At the HSE06 ΔSCF on r2SCAN geometries level, an In atom (with a share of the trapped electrons; neighbours O at 2.05, 2.22, 2.31, 2.32 and 2.47 Å; nearest metal In at 2.84 Å; 2.14 Å from the defect) at an O vacancy (charge 0; the missing O was bonded to 3 In and 1 Zn; nearest metals In at 1.3 Å, In at 2.1 Å, Zn at 2.2 Å, In at 2.9 Å and Ga at 3.0 Å) in amorphous InGaZnO4 (remark: not checked against measurements; a learned potential made the glass) shows an In 3d XPS binding energy shift vs. the mean over In atoms in the defect-free film of -0.31 eV.